Computed values

amorphous Si3N4 with 4.3 NH2 and 4.3 NH per nm², H2O adsorbed on a full inhibitor layer of 1,2,4-triazole (bound by triazole + NH2* → C2H2N3* + NH3; 3.4 per nm²), 1.16 nm² cell, gas at 10 Pa; transition-state theory on optB88-vdW//r2SCAN+rVV10 (remark: r2SCAN+rVV10 missed its lab check on layers' densities and losses; one patch of a glass that a learned potential made; the slab has a lower form); lg θeq for molecular adsorption at 250 °C, with no reactions considered -5.6
TiN (100), bare, reaction Mo(CO)6 → Mo(CO)5* + CO* at a full inhibitor layer of trimethoxy(propyl)silane (bound by Si(nPr)(OMe)3 → SiC5H13O2* + CH3O*; 1.7 per nm²), 1.78 nm² supercell, gas pressure 10 Pa; transition-state theory on optB88-vdW//r2SCAN+rVV10 (remark: not checked against measurements; an unconfirmed saddle; with estimated vibrations); log10 of the rate constant from the adsorbed state in s⁻¹ at 250 °C 4.8